Computed values

formula & case & functional & result \\
\hline
gaseous AlCl2(AsH3) & name: (arsine)dichloroaluminium & ωB97M-V without VV10//ωB97X-D3(BJ) & dipole moment 4.65 D \\
gaseous SnCl3(NC4H8) & name: trichloro(pyrrolidino)tin & ωB97M-V without VV10//ωB97X-D3(BJ) & dipole moment 3.15 D \\
gaseous SeH(OtBu) & name: (tert-butoxo)hydridoselenium & ωB97M-V without VV10//ωB97X-D3(BJ) & dipole moment 1.56 D \\
Cr + Nb system (two neutral atoms in free space) & lowest state found, a positive value means Nb is the positive end of the dipole & scalar-relativistic r2SCAN & dipole moment (2 Å apart) 0.19 D \\